Computed values

NZP-type CaHf4O24P6 by r2SCAN shifted to the HSE06 gap → refractive index at 589 nm (E ⊥ c) 1.65, refractive index n in the crystallographic c direction at λ = 589 nm 1.66
Cl6ErMgRb (P-31c, #163) by r2SCAN+rVV10 shifted to the HSE06 gap → refractive index at 589 nm (E ⊥ c) 1.65, refractive index n in the crystallographic c direction at λ = 589 nm 1.64
Bi2LaO7Ta (Imma, #74) by r2SCAN shifted to the HSE06 gap + spin-orbit coupling → refractive index na at 589 nm 2.61, RI at 589 nm (along b) 2.55, refractive index n in the crystallographic c direction at λ = 589 nm 2.52
AgF6MgSr (P42nm, #102) by r2SCAN shifted to the HSE06 gap → refractive index at 589 nm (E ⊥ c) 1.59, refractive index n in the crystallographic c direction at λ = 589 nm 1.55
C24H22N8O8Zn (P-1) by r2SCAN+rVV10 shifted to the HSE06 gap → n(589 nm) at 23° from the a axis 1.58, refractive index at 41° from [001] at a wavelength of 589 nm 1.98, real part of the refractive index at 589 nm with the electric field 40° off the b axis 2.34
Cu3KTe2 (C2/m, #12) by r2SCAN shifted to the HSE06 gap → RI at 589 nm (along b) 3.14, refractive index at 33° from [001] at a wavelength of 589 nm 3.13, n(589 nm) at 54° from the a axis 3.31
O6Si2V (C2/c, #15) by r2SCAN+U shifted to the HSE06 gap → refractive index along c* at a wavelength of 589 nm 1.88, RI at 589 nm (along b) 1.93, refractive index na at 589 nm 1.98
Cl6NaPuSn (P-31c, #163) by r2SCAN+rVV10 shifted to the HSE06 gap → refractive index at 589 nm (E ⊥ c) 1.86, refractive index n in the crystallographic c direction at λ = 589 nm 1.83
Cu2ZnGeSe4 (I-4) by r2SCAN shifted to the HSE06 gap → refractive index at 589 nm (E ⊥ c) 4.16, refractive index n in the crystallographic c direction at λ = 589 nm 3.74
Bi2O2S (P-3m1, #164) by r2SCAN shifted to the HSE06 gap → refractive index at 589 nm (E ⊥ c) 3.30, refractive index n in the crystallographic c direction at λ = 589 nm 3.34
TlNdS2 (R-3m) by r2SCAN+rVV10 shifted to the HSE06 gap → refractive index at 589 nm (E ⊥ c) 2.73, refractive index n in the crystallographic c direction at λ = 589 nm 2.77
CmH2Br (R-3m) by r2SCAN+rVV10 shifted to the HSE06 gap → refractive index at 589 nm (E ⊥ c) 2.40, refractive index n in the crystallographic c direction at λ = 589 nm 2.26